Within r2SCAN+U+rVV10, CuSeCl5 (space group C2) is found to have a magnetic moment of 0.00 μ_B/atom.
Within r2SCAN, tetragonal Sr$_2$La (space group P4/nmm) is found to have a magnetic moment of 0.00 μ_B/atom.
Within r2SCAN+rVV10, Ba2CuGa3 (space group P-6m2) (remark: the magnetic order is undecided) is found to have a magnetic moment of 0.05 μ_B/atom.
Within r2SCAN+rVV10, monoclinic BiSbAs$_2$ (space group Pm) is found to have a magnetic moment of 0.00 μ_B/atom.